Computed values

Ag5IrCa6 [C2/m] / hybrid DFT (HSE06) / electronic DOS in a window of about ±0.4 eV centered on the Fermi energy: 0.456 states/eV per atom
CsHf2Br9 [P2/c], S substituting for Br (site 2 of 5), 1 in 36 / DFT (PBEsol) / substitutional energy: 2.42 eV
InNiCoSb [Pmma] / SevenNet-0 (machine-learned potential) / average volume per atom: 17.3 Å^3/atom
BaSr2Nb2O8 [R3m] / MS2 (remark: doubtful: it includes the strain energy of another functional's geometry) / ΔE_f: -2.92 eV/atom
ScAuIn [P63/mmc], (10-10) surface, 4.1 Å film / r²SCAN+D3(BJ)-ATM (remark: doubtful: it includes the strain energy of another functional's geometry) / surface energy γ: 1.47 J m-2
Ni3ZnC [Pm-3m], Ge substituting for C, 1 in 8 / HSE12s / electronic DOS in a window of about ±0.4 eV centered on the Fermi energy: 0.308 states/eV per atom
Ga5InP6 [Pmm2], aluminum substitutional on gallium (Al(Ga)) (site 1 of 3), dopant: Al, 3.33% / hybrid DFT (HSE06) / lattice parameter along the a axis: 3.912 Å / lattice constant b: 11.76 Å / unit cell dimension c: 5.535 Å / mean dopant-site bond length (CN = 4): 2.372 Å / change in cell volume per atom: 0.019 %
HgNa2K2As2(11-20) [R-3m], d_slab = 8.0 Å / DFT (PBEsol) / E_vac − E_CBM: 2.71 eV
BiSc3Te2(110) [I4/mmm], d_slab = 5.8 Å / TM / workfunction: 3.74 eV
In2Sc3Te6 [C2/m], bismuth substitutional on indium (Bi(In)), 1-in-6 replacement / r²SCAN+SOC / electronic DOS in a window of about ±0.4 eV centered on the Fermi energy: 0.206 states/eV per atom
Y3GeTe2 [Immm] / DFT (LDA) (remark: doubtful: it includes the strain energy of another functional's geometry) / ΔE_f: -1.36 eV/atom
spinel In2CdO4 / GW (G0W0 from HSE06) / calculated maximum gap around the Fermi energy: 2.823 eV / calculated energy separation between the highest filled and lowest empty states: 2.823 eV